Calculated properties

| crystal | symmetry | theory | result |
|---|---|---|---|
| CdHg2Te4Zn | #38 | PET-OMat-S (machine-learned potential) | V/N 34.9 Å³/atom |
| AlAs2Ga2Sb | #8 | DFT (LDA) | formation energy -0.28 eV/atom |